Calculated properties

* tetragonal PdCo4Ti5 (No. 123), Ru substituting for Co (13-fold site), substitution level 1/16: DFT (r2SCAN) (remark: doubtful) total magnetization of the cell 12.4 μ_B
* orthorhombic LaHCl2 (No. 63): HSE06+D3 V/N 23 Å³ per atom
* LaRhAl5 (P4/mmm), Ga substituting for Al (3-fold site), 1 in 20: hybrid DFT (HSE06) substitutional energy 0.1 eV
* InGa3P3As (Pm): GFN1-xTB (tight binding) K0 69 GPa